{"formula": "V_O with added H near the a-SiO2/a-InGaZnO4 interface", "case": "1.6 Å into the amorphous SiO2 from interface 1", "xc": "DFT (r2SCAN)", "remark": "one site in one model; one charge is only metastable; the passivant doesn't stay bonded at the defect; an unsure charge correction; the same calculation in HSE06 missed its lab check", "+3/+1 CTL referenced to the VBM of amorphous InGaZnO4 [eV]": 1.75}
{"formula": "the reaction OH* → H* + O* on Al/Rh-terminated RhAl(110)", "xc": "harmonic transition-state theory on r2SCAN+rVV10//rev-vdW-DF2", "remark": "the same calculation in rev-vdW-DF2 missed its lab check on barriers", "log10 k_fwd (s⁻¹) at 200 °C": 5.0, "log10 k_fwd (s⁻¹) at 300 °C": 6.3, "log10 k_fwd (s⁻¹) at 400 °C": 7.3, "log10(k_rev/s⁻¹) at 300 °C, per site at unit coverages": 1.8}
{"formula": "clean CoSi2(111) surface with Si–Co–Si trilayer termination", "case": "Si atom (bonded to 2 H, and to Co and Si of the surface) of intact adsorbed SiH2, coverage 0.91 per nm²", "xc": "PBEsol ΔSCF on r2SCAN+rVV10 geometries", "remark": "its lab check passed, but had no case like this", "E_B(Si 2p3/2) (E_F = 0, calibrated to one experimental line) [eV]": 99.38, "Si 2p3/2 core-level shift with respect to the substrate line [eV]": -0.20}
{"formula": "gas-phase electron-impact dissociative ionization e + GeCl3(NCO) → GeCl2(NCO)⁺ + Cl + 2e", "xc": "r2SCAN-D4//ωB97X-D3(BJ)", "remark": "not checked against measurements", "E_th (thermochemical, 0 K) [eV]": 12.20}
{"formula": "fluorine-terminated m-ZrO2(-111) with a F surface density of 18.0 nm⁻²", "case": "reaction Zr* + 4 F* + 4 HCOOH(g) → Zr vacancy + Zr(HCOO)4(g) + 4 HF(g) at a top Zr atom (originally bonded to already come out onto the surface, 6.4 Å from its site, and has 6 F), in a rebuilt form of the surface, 1.33 nm² cell", "xc": "ωB97M-V//r2SCAN+rVV10", "remark": "r2SCAN+rVV10 missed its lab check on which materials etch; the surface has many rebuilt forms, and lower ones may exist; the surface is metastable, as it has a lower form", "overall energy of reaction per atom etched [eV]": 3.22}
{"formula": "an extra Na atom in amorphous Ga2O3", "case": "charge +1, mean over cells", "xc": "DFT (r2SCAN)", "remark": "not checked against measurements; a learned potential made the glass", "energy barrier to migrate 10 Å from the most stable site [eV]": 2.61}
{"formula": "Si", "sg": "Fd-3m", "case": "ordered alloy with Sn on 1 of 32 Si sites, neutral Si31Sn cell of symmetry I-43m, in tension along [111], other stresses relaxed", "xc": "DFT (PBEsol)", "true stress σ at a tensile strain of 1% [GPa]": 1.70, "true stress σ at a tensile strain of 2.5% [GPa]": 4.17, "true stress σ at a tensile strain of 5% [GPa]": 8.08, "true stress σ at a tensile strain of 7.5% [GPa]": 11.6, "true stress σ at a tensile strain of 10% [GPa]": 14.7, "true stress σ at a tensile strain of 12.5% [GPa]": 17.2}
{"formula": "melt-quenched Ti3SiN4 film of about 10 Å thickness between two fcc Cu(111) crystals", "case": "the lowest in energy of 3 small samples, listed from the bottom up, close-packed rows parallel, the two leads aligned", "xc": "LAK + Landauer transport", "remark": "the same calculation in r2SCAN missed its lab check on sharp joins of pure metals; a learned potential made the glass", "areal resistance [fΩ m²]": 5.40, "mean electron reflection probability [%]": 85.8, "conductance per area from the Landauer formula [×10¹⁵ S/m²]": 0.1588}
{"formula": "Ni (nickel)", "sg": "Fm-3m", "case": "interstitial N (N_i) diffusion, ferromagnetic, at the highest saddle for diffusion in three dimensions, N next to 4 Ni", "xc": "RPBE", "minimum N-Ni distance [Å]": 1.74, "separation of the nitrogen atom from the closest ideal N-neighboring nickel lattice site [Å]": 1.46, "nitrogen hopping distance [Å]": 1.53}
{"formula": "amorphous In-Ga-Zn-O (In:Ga:Zn = 3:1:2)", "case": "O atom (neighbours Zn at 1.97 Å (which has 4 O), Zn at 2.02 Å (4 O), In at 2.08 Å (5 O), Zn at 2.10 Å (5 O); 2.47 Å from the defect) at an O vacancy (charge +2; the missing O was bonded to 2 In and 2 Zn; nearest metals Zn at 2.1 Å, In at 2.4 Å, In at 2.5 Å, Zn at 2.5 Å and In at 3.2 Å), 1 eV broadening, energy scale calibrated to ZnO's measured peak", "xc": "LAK with a full core hole on r2SCAN geometries", "remark": "not checked against measurements; a learned potential made the glass", "oxygen K-edge photoabsorption cross section at peak 1 of 3 [Mb]": 0.88, "O K-edge absorption cross section at the 2nd of 3 peaks [Mb]": 0.63, "O K-edge NEXAFS cross section at the 3rd of 3 maxima [Mb]": 0.52}
{"formula": "pristine NiAl (110) facet", "case": "O atom (in CO; bonded to C) of reacted Ni(CO)4 (split into C3NiO3 (on Al and Ni) and CO (on Ni)), coverage 1.08 per nm²", "xc": "r2SCAN ΔSCF on r2SCAN+rVV10 geometries", "remark": "not checked against measurements; other products may be lower", "O 1s binding energy shift relative to O bonded to C in gas-phase Ni(CO)4 (work function of the adsorbate-free surface added) [eV]": -3.08, "O 1s XPS shift due to initial-state effects, relative to C-bound O in Ni(CO)4 vapor, after adding the work function of the surface without adsorbate [eV]": -0.19, "final-state term of ΔBE(O 1s) vs. O bonded to C in gas-phase Ni(CO)4, after adding the work function Φ of the adsorbate-free surface [eV]": -2.89}
{"formula": "gas-phase reaction SeO2Cl2⁻ → SeOCl2⁻ + O", "xc": "ωB97M-V//ωB97X-D3(BJ)", "remark": "not checked against measurements", "dissociation energy D_0 [eV]": 2.88}
{"formula": "amorphous In-Ga-Zn-O (In:Ga:Zn = 5:1:6)", "case": "O atom (bonded to 2 In and 1 Zn; to 2 In and 2 Zn without the defect; 2.74 Å from the defect) at an O vacancy (charge +2; the missing O was bonded to 2 In and 1 Zn; nearest metals Zn at 2.1 Å, In at 2.4 Å, In at 2.4 Å, Zn at 3.0 Å and In at 3.3 Å)", "xc": "LAK on r2SCAN geometries", "remark": "such values missed their lab check; a learned potential made the glass; includes a lasting rearrangement of the glass", "¹⁷O QCC (C_Q) [MHz]": 4.36}
{"formula": "BaF2 (barium fluoride)", "sg": "Fm-3m", "case": "cleavage along the (211) plane, fluorite-type structure", "xc": "DFT (r2SCAN)", "remark": "this method missed its lab check; leaves out plastic flow and lattice trapping", "ideally brittle (Griffith) mode I toughness, minimised over crack front orientation [MPa m^0.5]": 0.283, "mode I critical stress intensity factor from the Griffith criterion, maximized over crack-front directions [MPa m^0.5]": 0.284}
{"formula": "phosphorus–oxygen bond rupture in a cluster model of P2O5–SiO2 glass, PO(OH)2-OPO(OH)2, on reaction with the HF2⁻ anion in aqueous media", "case": "3 further explicit waters, etchant at 1 mol/L, an alternative to the lowest path found, associative path", "xc": "ωB97M-V/SMD//B3LYP-D4", "remark": "this method missed its lab check", "overall free-energy barrier ΔG‡ (25 °C, largest climb from the reactants or any earlier minimum) [kJ/mol]": 89.5}
{"formula": "amorphous In-Ga-Zn-O (In:Ga:Zn = 3:2:1)", "case": "O atom (bonded to 2 In and 1 Ga at 1.83 to 2.19 Å), defect-free, quenched sample 1", "xc": "LAK on r2SCAN geometries", "remark": "such values missed their lab check; a learned potential made the glass", "¹⁷O QCC (C_Q) [MHz]": 3.26}
{"formula": "perovskite BaTiO3", "case": "(110) film at +2% biaxial strain, space group Cm, pseudocubic axes a ≤ b", "xc": "PBEsol on r2SCAN+rVV10 geometries", "remark": "not checked against measurements", "mean Born dynamical charge of oxygen in the a direction [e]": -2.90, "average Born effective charge of O along the b axis [e]": -2.90, "average dynamical effective charge of oxygen in the c direction [e]": -2.78}
{"formula": "Ni(PF3)2 surface species on a NiSi2(111) slab with silicon termination", "xc": "rev-vdW-DF2", "q_Bader(ads) [e]": -0.18, "work function change upon adsorption at one adsorbate per 1.15 nm² [eV]": 0.35, "upper end of the adsorbate's harmonic vibrational spectrum [cm⁻¹]": 844}
{"formula": "fluorinated monoclinic HfO2(-111), with 18.3 F per nm²", "case": "ligand transfer F* + AlCl(CH3)2 → Cl* + AlF(CH3)2, which hands Cl to a top Hf atom (originally bonded to 5 F and 3 O), 1.31 nm² cell", "xc": "transition-state theory on HSE06-D3(BJ)//r2SCAN+rVV10", "remark": "r2SCAN+rVV10 missed its lab check on barriers; a lower path may exist; the products lie above the transition state; the starting site has a lower form; the surface is metastable, as it has a lower form", "log10 r (r in s⁻¹ per free site) from the gas phase at 1 Torr, 350 °C": 4.2, "log10 of the kinetic constant in s⁻¹ for the adsorbed molecule passing over the barrier at 150 °C": 2.2, "log10 of the kinetic constant in s⁻¹ for the adsorbed molecule passing over the barrier at 250 °C": 4.1, "log10 of the kinetic constant in s⁻¹ for the adsorbed molecule passing over the barrier at 350 °C": 5.4}
{"formula": "bare Ru(0001)", "case": "reaction [C2H5O]* + Ru(PhEt)(Et-chd) → [C2H5O]Ru(PhEt)* + Et-chd (Ru(PhEt)(Et-chd) = (1-ethyl-1,4-cyclohexadiene)(ethylbenzene)ruthenium) at a full inhibitor layer of ethanol (bound by EtOH → C2H5O* + ½ H2; 5.7 per nm²), 1.57 nm² cell, gas at 10 Pa", "xc": "transition-state theory on r2SCAN+rVV10", "remark": "not checked against measurements; from a constrained structure, not a true saddle; the products lie above the transition state; with estimated vibrations", "Arrhenius activation energy of the surface reaction starting from the adsorbed state at 250 °C [eV]": 2.19, "log10 of the first-order pre-exponential factor for reaction of the adsorbed species in s⁻¹ at 250 °C": 15.0, "log10 of the first-order rate constant for reaction of the adsorbed species, in s⁻¹, at 250 °C": -6.1, "log10 of the fraction of impinging molecules that react at 250 °C": -26.8}
{"formula": "the gas-phase dissociative ionization e⁻ + PH2(NEtMe) → PH(NEtMe)⁺ + H + 2 e⁻", "xc": "r2SCAN-D4//ωB97X-D3(BJ)", "remark": "not checked against measurements", "E_th (thermochemical, 0 K) [eV]": 9.65}
{"formula": "vapor-phase elimination of atomic H from ZnH(OH) to give Zn(OH)", "xc": "B2GP-PLYP-D3(BJ)//ωB97X-D3(BJ)", "remark": "not checked against measurements", "bond dissociation energy at 0 K [eV]": 3.37}
{"formula": "Si substituting for Ru at the coincidence interface of RuAl(110) with N-terminated TiN(111)", "case": "substituting on the most compressed Ru site, one solute atom per 1.64 nm², matched at 13:21 surface cells, rotated by 11.3°, TiN strained by 1.7% and -1.2%", "xc": "DFT (r2SCAN)", "remark": "not checked against measurements; an idealized interface, with no sites tried inside the TiN", "segregation energy relative to a substitutional site in bulk RuAl (negative = favorable segregation) [eV]": -0.30}
{"formula": "isolated system of one neutral boron atom and one neutral bismuth atom", "case": "lowest electronic state found, relative to the separate atoms", "xc": "scalar-relativistic Hartree-Fock", "remark": "not checked against measurements", "interatomic potential energy U(r) at r = 0.5 Å [eV]": 713.9, "interatomic potential energy U(r) at r = 0.6 Å [eV]": 410.8, "interatomic potential energy U(r) at r = 0.7 Å [eV]": 243.8}
{"formula": "MoO2Cl2 adsorbed on bare bixbyite In2O3(111)", "case": "coverage 0.56 per nm², reacted: split into MoO2Cl (on In and O) and Cl (on In), 1 Mo-Cl bond opened", "xc": "rev-vdW-DF2//r2SCAN+rVV10", "remark": "not checked against measurements; other products may be lower", "reactive chemisorption energy, gas-phase reference (negative = exothermic) [eV]": -2.91}
{"formula": "Nb4NiSi", "sg": "P4/mcc", "case": "r2SCAN structure", "xc": "LAK + Boltzmann transport with a constant mean free path", "remark": "the same calculation in r2SCAN missed its lab check; so anisotropic that a polycrystal's value can lie far from the mean", "ordinary Hall coefficient for B ∥ a and ω_cτ ≪ 1 at 295 K (R_H < 0 for electrons) [×10⁻¹⁰ m³/C]": 2.29, "low-field ordinary R_H (295 K, H ∥ c) [×10⁻¹⁰ m³/C]": 5.10, "directionally averaged low-field Hall coefficient R_0 at T = 295 K [×10⁻¹⁰ m³/C]": 3.23}
{"formula": "gas-phase reaction of Ru(CH2CHCH2)2 with SiH2Cl2 giving the oxidative-addition product RuH(CH2CHCH2)2(SiHCl2)", "xc": "ωB97X-D3(BJ)", "interatomic distance of the former Si–H bond in the product [Å]": 2.28, "MBO of the broken Si–H bond in the product": 0.10, "new Ru–Si bond length in the product [Å]": 2.28, "BO_Mayer(Ru–Si) of the new bond in the product": 0.90, "new Ru–H bond length in the product [Å]": 1.54, "BO_Mayer(Ru–H) of the new bond in the product": 0.86}
{"formula": "substitutional Cl on the O site in amorphous In-Ga-O (In:Ga = 1:1)", "case": "at an O site originally bonded to Ga at 1.84 Å, Ga at 1.86 Å, In at 2.08 Å, Fermi level at the conduction band minimum, against ½Cl2 and ½O2", "xc": "HISS", "remark": "a learned potential made the glass; not checked against measurements; one site in one model; the ion has left its site, so it's more like an interstitial near a neutral vacancy", "E_form, charge state -1 [eV]": 3.89}
{"formula": "wurtzite AlN with Mg on 25% of the cation sites and Zr on 25% of the cation sites, with the dopants filling adjacent basal planes in turn", "case": "stress-free, Al24Mg12Zr12N48 cell, single domain", "xc": "r2SCAN+rVV10", "remark": "not checked against measurements", "stiffness tensor element c11 [GPa]": 270, "stiffness tensor element c12 [GPa]": 111, "stiffness tensor element c13 [GPa]": 118, "stiffness tensor element c33 [GPa]": 235, "stiffness tensor element c44 [GPa]": 60}
{"formula": "Al(CH3CH(CH2)CH3)2(MeC(NMe)2)* dissociation to Al(CH3CH(CH2)CH3)(MeC(NMe)2)* + CH3CH(CH2)CH3* on Al/Ir-terminated IrAl(110)", "case": "Me-amd: N,N'-dimethylacetamidinate", "xc": "optB88-vdW//rev-vdW-DF2", "remark": "this method puts whole depositions too far uphill", "reaction energy with each species adsorbed separately [eV]": -0.55}
{"formula": "amorphous In-Ga-Zn-O (In:Ga:Zn = 2:1:1)", "case": "In atom (neighbours O at 2.10, 2.13, 2.15, 2.24 and 2.32 Å; nearest metal Ga at 3.04 Å; 2.23 Å from the defect) with the most spin in its sphere at an O vacancy (charge +1; the missing O was bonded to 2 In and 2 Zn; nearest metals Zn at 2.2 Å, In at 2.2 Å, In at 2.3 Å, Zn at 2.5 Å and Zn at 3.5 Å)", "xc": "HSE06 on r2SCAN geometries", "remark": "a learned potential made the glass; it may ionize in a larger cell; this form is never the stable one in HSE06", "local s spin magnetization inside the PAW sphere [electrons]": 0.050, "p component of the local spin magnetization in the PAW sphere [electrons]": 0.024, "d contribution to the atomic spin moment inside the PAW sphere [electrons]": 0.006}
{"formula": "Pca2₁ ZrO2 with 6.25% Er on cation sites, compensated by vacancies on 1.56% of O sites", "case": "(001) film at 0% biaxial strain, one quasi-random Zr30Er2O63 cell, single domain, axis 1 the long one and 3 along the polarization as counted from fluorite", "xc": "DFT (PBEsol)", "remark": "not checked against measurements", "stiffness tensor element c11 [GPa]": 348, "stiffness tensor element c22 [GPa]": 363, "stiffness tensor element c33 [GPa]": 359, "stiffness tensor element c23 [GPa]": 125, "stiffness tensor element c13 [GPa]": 114, "stiffness tensor element c12 [GPa]": 144}